Computed values

| Formula | Symmetry | Method | Result |
|---|---|---|---|
| GaRuO4 | Cmmm | r2SCAN | theoretical band gap 0.00 eV |
| ScAsF8 | #15 | r²SCAN+rVV10 | net magnetic moment 0.00 μB per atom |